{"compound": "rock-salt BaO", "space_group": "Fm-3m", "method": "HSE06", "formation energy [eV/atom]": -2.56, "experiment": "formation enthalpy -553.5 kJ/mol, or -2.868 eV/atom"}
{"compound": "hexagonal KNa2HSe2", "space_group": "No. 186", "method": "r²SCAN", "formation energy [eV/atom]": -1.00}